DFT results

r²SCAN+U gives Sr3Ca3Mn5TiO18 in P3 a magnetic moment of 0.0 μ_B/atom. r2SCAN gives Au3Ca8Si12 in Amm2 an enthalpy of formation of -0.6 eV atom⁻¹. r2SCAN gives ThSc8Nd7O24 in Pm (remark: 4f moments left out; the magnetic order is undecided) a magnetic moment of 0.0 μ_B/atom. the study of a defect (r²SCAN+rVV10, against HSE06's band edges) predicts that Sb on Te's site in Pb2MgTeO6 in R-3 has a defect formation energy at mid-gap under the most favorable growth conditions of -0.25 eV. r2SCAN predicts that GaPt2YSi in P4/nmm has an enthalpy of formation of -1.1 eV atom⁻¹. PET-MAD, by classical dynamics predicts that Nb2Ni5Cu in P4/mmm (temperature: 1600) has a linear thermal expansivity α averaged over 300–1600 K in MD with a foundation potential of 13.1 10⁻⁶/K. r2SCAN gives the Hf3Yb2O8(10-2) surface in P-1 a work function of 2.8 eV. r²SCAN+rVV10 gives Sc4Tl2O7 in C2/m an enthalpy of formation of -3.1 eV atom⁻¹. r2SCAN gives the Zn2Ge3Ta2O13(011) surface in P-1 (remark: perhaps lowered by a distortion) a surface energy γ of 1.0 J/m^2. r2SCAN predicts that Cu2In3Sn in Fmm2 has a V/N of 20 Å^3/atom. r2SCAN predicts that the Ti5Mg2C2N5(107) surface in Immm has a work function of 3.8 eV. r2SCAN predicts that WCoTe4 in Pmn2_1 has a D_calc of 8.04 g cm⁻³, an E_hull (compound itself excluded from the hull) of 124 meV atom⁻¹, a cohesive energy (E_coh) of 3.65 eV atom⁻¹ and an electronic density of states at the Fermi level N(E_F) of 0.40 per eV per atom. the study of doping limits (r²SCAN+rVV10, against HSE06's band edges) predicts that NbS2Cl2 in C2/m has a p-type dopability limit above the valence band edge of -1.04 eV and an upper limit of the Fermi level under n-type doping, measured down from the CBM of 0.15 eV. the study of a defect (r²SCAN+rVV10, against HSE06's band edges) predicts that H in an interstitial position (H_{i}) in TbCsS2 in P6_3/mmc has a defect formation energy of interstitial hydrogen in the +1 charge state for E_F at the top of the valence band of -0.03 eV and a defect formation energy at mid-gap under the most favorable growth conditions of 1.50 eV. HSE06 predicts that NaF2 in Pnnm has a calculated E_g^dir of 4.38 eV. r2SCAN predicts that the AlTi3GeSi4(112) surface in I4_1/amd has a work function of 4.2 eV. PBEsol gives AuMnO2 in C2/m a D_calc of 9.71 g cm⁻³ and an E_hull (compound itself excluded from the hull) of 259 meV atom⁻¹. r2SCAN predicts that the LaCaGe3(010) surface in Cmcm has a surface energy γ of 0.5 J/m^2. r2SCAN predicts that the WNb7Al7MnO32(010) surface in Pm has a surface energy γ of 1.1 J/m^2. r²SCAN+rVV10 gives SnIrBa in P4/nmm an enthalpy of formation of -0.5 eV atom⁻¹. r2SCAN predicts that SnSr2GeS4 in Cm has an ε_elec from r2SCAN of 6.72. PBEsol gives the Sn7Ga16NiO40(101) surface in Pmm2 (non-spin-polarized) a surface energy γ of 1.0 J/m^2. HSE06 gives TlSbO2 in C2/c a calculated E_g^dir of 2.91 eV and a calculated electronic band gap E_g with SOC included of 1.73 eV. r2SCAN gives KTa14Nb8Bi4 in P4/mmm a V/N of 21 Å^3/atom.